## Co2 Ga1 Sr1 (space group P63/mmc, hexagonal)
r2SCAN results
CIELAB lightness L*: 73
colour parameter a*: 1
CIELAB yellow-blue coordinate b*: -4
chroma (C*ab): 5

## Au1 Ga3 Mg3 Pt2 (space group P-62m, hexagonal)
r2SCAN results
enthalpy of formation: -0.63 eV/atom

## Sm2 Te5 (space group Cmcm, orthorhombic)
r2SCAN+rVV10 results
dip position in the reflection spectrum: 530 nm
reflectivity at the dip: 24 %

## Ge3 Ir2 (space group R-3c, rhombohedral)
r2SCAN results
Vzz(Ge): 20.8 ×10²¹ V/m²
EFG asymmetry (Ge): 0.48
magnitude of CQ(Ge): 98.6 MHz
maximum germanium nuclear quadrupole resonance (NQR) frequency: 16.1 MHz